First-principles data

crystal & space group & case & theory & remark & result \\
\hline
a-In–Ga–Zn–O with cation ratio In:Ga:Zn = 2:1:1 & - & In atom (bonded to 6 O; 3.91 Å from the defect) at an O vacancy holding one H (charge -1; as H on metal; the missing O was bonded to 1 In, 1 Ga and 1 Zn; nearest metals Ga at 1.5 Å, In at 1.8 Å, Zn at 2.1 Å, In at 3.6 Å and In at 3.6 Å) & LAK on r2SCAN geometries & such values missed their lab check, which had only other elements; a learned potential made the glass; it may ionize in a larger cell; metals trap two of the electrons, and in HSE06 such forms are almost never as stable as charge +1 & ¹¹⁵In nuclear quadrupole coupling constant (C_Q) -105 MHz \\
H$_{3}$O⁺-promoted hydrolysis of the Si–N bond of the Si3N4 model cluster SiF$_{3}$-N(SiH$_{3}$)$_{2}$ in water & - & plus 6 explicit H2O, etchant conc. 1 M, proceeding associatively & ωB97M-V/SMD//B3LYP-D4 & this method missed its lab check; probably too high, as the hydronium must stay beside the bond; ωB97M-V's Si-N barriers are far below those from measured etch rates & effective activation Gibbs energy at 25 °C (maximum rise above the lowest preceding minimum, reactants included) 37.9 kJ/mol; lg(k/s⁻¹) per bond from Eyring theory at 25 °C and c(etchant) = 1 mol/L 6.1; log10 of the dilute-limit bimolecular TST rate constant per bond in M⁻¹ s⁻¹ at 25 °C 6.1 \\
alpha-aluminum(III) oxide & No. 167 & substitutional Y on the Al site (YAl) & DD-RSH-CAM & this charge state isn't settled & nearest-neighbour distance d$_{NN}$ of Y (neighbour: O), charge +2 2.00 Å; Y off-site displacement, q = +2 0.51 Å \\
a (111) superlattice of rock-salt MgO and ZnO & - & 1 and 1 cation planes in turn, stress-free, space group R-3m, pseudocubic axes a ≤ b ≤ c & PBEsol on r2SCAN+rVV10 geometries & not checked against measurements & mean O Born charge Z* parallel to a -2.16 e; avg. O Born effective charge (BEC, bb component) -2.16 e; average Born effective charge of O along the c axis -2.16 e \\
polar orthorhombic hafnium(IV) oxide & No. 29 & substitutional Sc on the Hf site neighboring substitutional Si on the Hf site (ScHf–SiHf), charge -2, spin 1/2, about C1 symmetry, nucleus: O with 1 Si at 1.69 Å, 1 Sc at 2.13 Å and 1 Hf at 2.17 Å, 1.69 Å from the atom with the most spin & r2SCAN on HSE06 geometries & the electron may be partly the host's own; in a test radical the isotropic part was over 25% off the all-electron value & ¹⁷O A$_{iso}$ -48.6 MHz; anisotropic ¹⁷O hyperfine coupling constant b (A∥ = a + 2b) -8.44 MHz \\
4H-SiC(0001) with 1 ML of OH atop the surface Si atoms & - & band of the O-H stretch of hydrogen-bonded OH bonded to Si (the 3rd highest in wavenumber of 3 such; one mode per cell) at the reacting site after the step O-H* + HfCl4 → O-HfCl3* + HCl, slab model with a cell area of 1.0 nm² & DFT-PBEsol & not checked against measurements; an idealized termination; the product may have lower forms; rough, from few k-points & in-plane infrared intensity I$_{x}$ + I$_{y}$ per cell 1300 km/mol \\
association complex formed by Ta(CH$_{3}$)$_{3}$Cl$_{2}$ and GeH$_{4}$ in the gas phase before they exchange ligands to yield TaH(CH$_{3}$)$_{3}$Cl and GeH$_{3}$Cl & - & 2S+1 = 1 & ωB97X-D3(BJ) & - & S − S(separated reactants) at 298 K and 1 bar -112.4 J/(mol K); Hirshfeld partial charge summed over the first reactant's atoms 0.00 e \\
a 6-atom Mg cluster on bare C54-TiSi2(001) & - & unreacted with the surface & r2SCAN+rVV10 & this method missed its lab check; a larger cell may hold a lower, longer shape; rests on an intact structure that is metastable against reacting with the surface; the thin slab distorts; the surface is metastable, as it has a lower form & flat-lying to heaped or upright conversion energy 0.73 eV \\
clean rutile SnO$_{2}$ (110) surface & - & ordered monolayer of the thiol C10H5F17S (R-SH → RS* + H*, R = 1H,1H,2H,2H-perfluorodecyl, H* on a surface anion), surface density 2.33 molecules per nm², 1 in each cell & rev-vdW-DF2 & sensitive to the slab's thickness & gauche defect count of the molecular tails 0 per cell; mean number of adsorbate–substrate bonds 1 per molecule; molecule–substrate bond length d(S–Sn) 2.50 Å \\
gas-phase abstraction TaH3Cp2 + O → TaH2Cp2 + OH & - & - & r2SCAN-D4//ωB97X-D3(BJ) & the same calculation in ωB97M-V missed its lab check on transition metals' reaction enthalpies; strong spin-orbit coupling is left out & Δ$_{r}$H(298 K) -174.8 kJ/mol \\
reaction Zr(N(CH3)2)3(Cp)* + H* → Zr(N(CH3)2)2(Cp)* + HN(CH3)2* on Al-terminated D023-ZrAl3(110) & - & - & rev-vdW-DF2 & this method puts whole depositions too far uphill & energy of reaction with all species adsorbed separately -1.45 eV \\
the aqueous cleavage of the Si-O bond of SiF3-OHf(OH)3 (a cluster model of a silicate of Hf) by water & - & 3 further explicit waters, in pure water, associative path & ωB97M-V/C-PCM//B3LYP-D4 & this method missed its lab check; includes the metal's uptake of water; the metal may hold too few waters; forms with a further bridge, which can be much lower, were left out & G(INT3, adduct) − G(separated reactants) at 25 °C -55.9 kJ/mol; G(INT4, adduct) − G(separated reactants) at 25 °C -38.8 kJ/mol; Gibbs free energy of the fifth transition state (Si–O bond cleavage) relative to the separated reactants at 25 °C -23.6 kJ/mol; relative Gibbs energy of the post-reaction complex (25 °C, separated reactants as zero) -59.3 kJ/mol \\
MgO (magnesium monoxide) & - & O self-interstitial (O$_{\mathrm{i}}$), total magnetic moment 0 μB for q = 0 and 1 μB for q = -1 & HISS & a lower electronic state was found; one charge is never the lowest (negative U); from an extrapolated curve; such barriers missed their lab check, and real ones can be far lower & nonradiative electron capture barrier in the Marcus approximation, charge state 0 before capture 0.28 eV; hole capture barrier from Marcus theory (initial charge state -1) 0.22 eV \\
reaction 6 Al(CH3)3(g) + 1/2 [ScCl3]2(g) → Al3Sc(s) + 3 AlCl(g) + 18 CH3(g) & - & - & CCSD(T) with measured sublimation enthalpies and rev-vdW-DF2's formation energy of the solid & - & enthalpy change of the reaction at 298 K 35.25 eV \\
an N vacancy with added F near the interface of pseudomorphic Al0.25Ga0.75N on GaN(0001) & - & 1.6 Å into the Al0.25Ga0.75N from interface 2, the N face, (000-1), of GaN against Al0.25Ga0.75N & TASK & one site in one model; a metastable level in HSE06; the same calculation in HSE06 missed its lab check & (+2/+1) charge transition level above the VBM of GaN 2.63 eV; (+1/0) charge transition level above the VBM of GaN 2.01 eV \\
amorphous In-Ga-Zn oxide (In:Ga:Zn = 3:1:1) & - & Zn atom (bonded to 4 O; 3.23 Å from the defect) at interstitial H (charge +1; as a hydroxyl; nearest metals In at 2.6 Å, In at 2.6 Å, In at 2.6 Å, Ga at 2.7 Å and In at 2.8 Å) & DFT-r2SCAN & such values missed their lab check; a learned potential made the glass; includes a lasting rearrangement of the glass & nuclear quadrupole coupling constant C_Q of ⁶⁷Zn 9.5 MHz; EFG asymmetry parameter η 0.85 \\
V_O–H complex near the a-Hf$_{0.5}$Zr$_{0.5}$O$_{2}$/a-SiO$_{2}$ interface & - & distance from interface 1 into the amorphous Hf$_{0.5}$Zr$_{0.5}$O$_{2}$: 0.3 Å & TASK & one site in one model; includes a wider rearrangement of the stack; its depth differs with its charge; the same calculation in HSE06 missed its lab check & ε(+1/-1) − E$_{VBM}$, a-Hf$_{0.5}$Zr$_{0.5}$O$_{2}$ 3.56 eV \\
reaction Ti(CH3)Cl3* → Ti(CH3)Cl2* + Cl* on Al-terminated γ-TiAl(110) precovered with 17.5 Al per nm² & - & periodic surface cell of 1.37 square nanometres & r2SCAN+rVV10//rev-vdW-DF2 & the same calculation in rev-vdW-DF2 missed its lab check on clean surfaces' barriers; the energy of spin polarization is rev-vdW-DF2's; DFT didn't follow the whole path; the slab's lower magnetic state isn't used; it binds differently on the clean surface & change in transition-state energy from the clean surface, with both energies relative to the gas 1.60 eV \\
free-standing (112) slab of tetragonal (P42/nmc) Hf$_{0.5}$Zr$_{0.5}$O$_{2}$ with 8 cation layers & - & orientation referred to a 3.6 Å × 3.6 Å × 5.2 Å cell, cation planes alternately Hf and Zr, 2 surface O per 37 Å² on each face replaced with 2 F apiece & PBEsol on r2SCAN+rVV10 geometries & not checked against measurements; it may have no barrier to the lower form; only metastable & γ$_{surf}$ (mean of both faces, relative to the crystal and free HF and H2O at 0 K) -0.55 J/m²; energy with respect to the bulk monoclinic (P21/c) phase and isolated HF and H$_{2}$O molecules at 0 K -50.5 meV per cation; absolute vacuum-level difference between the two surfaces 0.01 eV \\
the gas-phase oxidative addition Ru(CO)3 + HF → RuHF(CO)3 & - & - & PW6B95-D3(BJ)//ωB97X-D3(BJ) & the same calculation in ωB97M-V missed its lab check on activation energies & ΔH‡ (298 K, singlet path, vs. separated reactants) -9.7 kJ/mol \\
a-Ga-Zn-O (cation ratio Ga:Zn = 1:1) & - & Ga atom (bonded to 5 O; to 4 O without the defect; 3.38 Å from the defect) at an O vacancy with one H 2.2 Å away (charge -1; as H on metal; the missing O was bonded to 1 Ga and 3 Zn; the metals nearest to the vacant site are Zn at 1.5 Å, Zn at 1.9 Å, Zn at 2.1 Å, Ga at 2.3 Å and Ga at 3.4 Å) & HSE06 on r2SCAN geometries & such values missed their lab check; a learned potential made the glass; the structure isn't a minimum in HSE06; metals trap two of the electrons & ⁷¹Ga QCC (C_Q) -16.8 MHz \\
sinoite (disilicon dinitride oxide) & - & substitutional B on the Si site neighboring substitutional P on the Si site (BSi–PSi), charge +1, spin 1/2, about C1 symmetry, nucleus: O with 1 B at 1.43 Å and 1 Si at 1.62 Å, 2.47 Å from the atom with the most spin & DD-PBE0 on HSE06 geometries & not fully relaxed & ¹⁷O A$_{iso}$ -10.8 MHz; anisotropic ¹⁷O hyperfine coupling constant b (A∥ = a + 2b) -8.22 MHz; ¹⁷O quadrupole coupling constant -6.85 MHz; net spin within the atom's Voronoi cell 0.044 electrons \\
α-cristobalite SiO2(101) with 4.9 single silanols per nm² & - & band of the Mg-O stretch of OH2 bonded to Mg (one mode per cell) at the reacting site before the step Mg-O-H* + HfCl4 → Mg-O-HfCl3* + HCl (earlier: MgCp2 binds at O-H and loses Cp as CpH, then H2O replaces the grafted group's Cp with OH, releasing CpH), 1.6 nm² cell & rev-vdW-DF2 & not checked against measurements; other bonds also changed, which the equation doesn't show; less sure, as it couples to atoms that were held & IR band intensity per simulation cell (electric field along the surface normal) 24 km/mol \\
wurtzite GaN & P63mc & Li on Ga's site next to O on N's site, charge +1, spin 1, about C1 symmetry, nucleus: Ga with 4 N at 1.93 to 1.95 Å, 1.95 Å from the atom with the most spin, the 3rd highest in isotropic coupling's size of 3 such & PBEsol on HSE06 geometries & - & ⁶⁹Ga quadrupolar coupling constant C$_{Q}$ 8.79 MHz; net spin within the atom's Voronoi cell 0.001 electrons \\